| crystal | symmetry | case | method | remark | result |
|---|---|---|---|---|---|
| TaPd3 | P21/m | Ni substituting for Pd (site 4 of 4), 1 in 24 | GGA-PBEsol | - | substitution energy 0.39 eV |
| HfZrAu10Ag4 | Cmmm | - | MS1 | doubtful: it includes the strain energy of another functional's geometry | energy of formation -0.30 eV per atom |
| In4GaAlSb6 | C2, no. 5 | indium-site tin (site 1 of 4), site fraction 1/12 | HSE | doubtful: it includes the strain energy of another functional's geometry | substitution energy 0.29 eV |
| MgZr12Al3 | P4/mmm, no. 123 | aluminum-site indium (site 2 of 2), site fraction 1/6 | r²SCAN | - | lattice constant a 4.416 Å; lattice constant c 17.62 Å; mean distance from the doped site to its 12 nearest neighbours 3.140 Å; change in volume per atom 0.796 % |
| Zn3Al | P4/mmm, no. 123 | (110) slab, thickness t = 9.8 Å | r2SCAN+D3(BJ) | - | surface energy 1.38 J/m² |
| Co2PtAl3 | P4/mmm, no. 123 | - | GGA-PBEsol | - | elastic constant C33 256.6 GPa; elastic constant C44 118.3 GPa; Poisson's ratio (Hill average) 0.279; longitudinal speed of sound in a polycrystal 6.138 km/s; transverse speed of sound in a polycrystal 3.400 km/s; elastic Debye temperature 488.8 K |
| Ba3ZrRu2O9 | P63/mmc, no. 194 | neutral missing barium atom (site 2 of 2), relative to the pure elements, supercell of 30 atoms | r2SCAN-L | - | defect formation energy 6.80 eV |
| Pd2GeO6 | - | neutral missing oxygen atom (next to 3 Pd) in a sheet, relative to the pure elements, supercell of 27 atoms | r²SCAN | - | defect formation energy 1.81 eV |